First-principles data

PET-OMat-S (machine-learned potential) predicts that Ni1 Rh1 Ru4 [P3m1] (remark: without LO-TO splitting) has a top optical phonon of 266 cm-1. r²SCAN+rVV10 gives a substitutional Mo impurity at the Cr site in tetragonal dichromium boride (1 in 16) a density of states within about 0.4 eV of the Fermi level of 0.743 states/eV per atom. AM05 gives neutral O in an interstitial position in Co3 Ir1 Si2 [Pmc2₁] (24-atom cell) a density of states within about 0.4 eV of the Fermi level of 0.889 states/eV per atom, a spin polarisation near the Fermi level of -22.59 %, a net spin moment of the cell of 6.496 μB and a largest spin moment on one atom of 0.895 μB. r2SCAN predicts that Ba1 N1 O2 Ta1 [Imma] has a density of 8.709 g/cm³, a mean distance to the nearest neighbour of 2.212 Å, a lattice constant a of 5.817 Å, a lattice constant b of 8.173 Å, a lattice constant c of 5.844 Å and a mean distance from Ba to its 12 nearest neighbours of 2.907 Å. HSE06 gives the (010) surface of Al3BNP3 [Cm] (8.7 Å film) an ionization energy of 5.65 eV. HSE06 gives Ag6SnSb [P4/mmm] a density of states within about 0.4 eV of the Fermi level of 0.239 states/eV per atom. DD-RSH-CAM gives a substitutional Rb impurity at the Cs site (next to 2 Br, 3 Cl and 1 H) in Br1 Cl2 Cs4 H1 [P2/m] (1 in 16) a calculated widest gap near the Fermi level of 6.193 eV and a calculated gap between filled and empty levels of 6.193 eV. PBEsol predicts that a (112̄0) slab of C2 Mo1 Sc1 (about 8 Å thick (on the ordered crystal's own axes), with Y for the outermost Sc) has a net moment of 0.09 μB/atom.